* the reaction Rh(hfac)(CO)2(g) + 3 HCOOH(g) → Rh(s) + 10 CO(g) + 1/2 H2(g) + 6 HF(g), hfac: hexafluoroacetylacetonate: optB88-vdW//rev-vdW-DF2 (remark: this method missed its lab check, putting depositions too far uphill) ΔEel for the reaction 7.02 eV, Gibbs reaction energy at 200 °C, all gases at 1 bar each -2.99 eV, Gibbs reaction energy at 300 °C, all gases at 1 bar each -4.87 eV, Gibbs reaction energy at 400 °C, all gases at 1 bar each -6.74 eV
* reaction Ir(acac)(CO)2(g) + 1/2 BH3(g) → Ir(s) + 1/2 BH2OC(CH3)(CHC(CH3)(O))(g) + 2 CHCOH(g) + 1/2 CO2(g), acac: acetylacetonate: rev-vdW-DF2 (remark: this method missed its lab check, putting depositions too far uphill) ΔEel for the reaction 4.03 eV, Gibbs reaction energy at 200 °C, all gases at 1 bar each 2.73 eV, Gibbs reaction energy at 300 °C, all gases at 1 bar each 2.48 eV, Gibbs reaction energy at 400 °C, all gases at 1 bar each 2.22 eV